Simulation summary

compound	space group	functional	result
titanium carbide Ti6C5	C2/m	r2SCAN meta-GGA	plasma energy in r2SCAN 3.46 eV; resistivity at 300 K of a square wire 8 nm wide in r2SCAN 28.6 μΩ cm; phonon-limited resistivity at 77 K by Ziman's formula in r2SCAN 0.55 μΩ cm; Drude lifetime of the electrons at 300 K in r2SCAN 25.2 fs; rise of the phonon-limited resistivity with temperature at 300 K in r2SCAN 0.543 % per K; ratio of the highest to the lowest resistivity by direction in r2SCAN 1.35
tantalum nitride Ta5N6	P6_3/mcm	r2SCAN meta-GGA	plasma energy in r2SCAN 3.06 eV; resistivity at 300 K of a square wire 8 nm wide in r2SCAN 123.0 μΩ cm; phonon-limited resistivity at 77 K by Ziman's formula in r2SCAN 20.69 μΩ cm; Drude lifetime of the electrons at 300 K in r2SCAN 3.7 fs; rise of the phonon-limited resistivity with temperature at 300 K in r2SCAN 0.402 % per K; ratio of the highest to the lowest resistivity by direction 1.40
zirconium gallium nitride Zr4GaN2	Cmcm	r2SCAN meta-GGA	plasma energy in r2SCAN 3.27 eV; resistivity at 300 K of a square wire 8 nm wide in r2SCAN 27.9 μΩ cm; phonon-limited resistivity at 77 K by Ziman's formula in r2SCAN 4.47 μΩ cm; Drude lifetime of the electrons at 300 K in r2SCAN 12.2 fs; rise of the phonon-limited resistivity with temperature at 300 K in r2SCAN 0.400 % per K; ratio of the highest to the lowest resistivity by direction in r2SCAN 3.40
intermetallic Na2Pt3Al9	Cmcm	r2SCAN meta-GGA	plasma energy in r2SCAN 3.70 eV; resistivity at 300 K of a square wire 8 nm wide in r2SCAN 38.0 μΩ cm; phonon-limited resistivity at 77 K by Ziman's formula 3.95 μΩ cm; Drude lifetime of the electrons at 300 K in r2SCAN 12.1 fs; rise of the phonon-limited resistivity with temperature at 300 K in r2SCAN 0.383 % per K; ratio of the highest to the lowest resistivity by direction in r2SCAN 2.91
HfPd6Sn	P4/mmm	r2SCAN meta-GGA	plasma energy in r2SCAN 3.22 eV; resistivity at 300 K of a square wire 8 nm wide in r2SCAN 40.6 μΩ cm; phonon-limited resistivity at 77 K by Ziman's formula in r2SCAN 2.99 μΩ cm; Drude lifetime of the electrons at 300 K in r2SCAN 29.3 fs; rise of the phonon-limited resistivity with temperature at 300 K 0.350 % per K; ratio of the highest to the lowest resistivity by direction in r2SCAN 1.23
Zr4Zn2O	C2/m	r2SCAN meta-GGA	plasma energy in r2SCAN 3.64 eV; resistivity at 300 K of a square wire 8 nm wide in r2SCAN 54.6 μΩ cm; phonon-limited resistivity at 77 K by Ziman's formula in r2SCAN 14.38 μΩ cm; Drude lifetime of the electrons at 300 K in r2SCAN 4.4 fs; rise of the phonon-limited resistivity with temperature at 300 K 0.360 % per K; ratio of the highest to the lowest resistivity by direction in r2SCAN 3.26
molybdenum platinum silicide MoPt2Si3	Pmc2_1	r2SCAN meta-GGA	plasma energy in r2SCAN 3.62 eV; resistivity at 300 K of a square wire 8 nm wide in r2SCAN 29.4 μΩ cm; phonon-limited resistivity at 77 K by Ziman's formula in r2SCAN 3.21 μΩ cm; Drude lifetime of the electrons at 300 K in r2SCAN 17.1 fs; rise of the phonon-limited resistivity with temperature at 300 K in r2SCAN 0.378 % per K; ratio of the highest to the lowest resistivity by direction in r2SCAN 2.71
As3In4Te	I-42m	the bands' velocities (r²SCAN, with PBEsol's spin-orbit correction)	plasma energy in r2SCAN 3.51 eV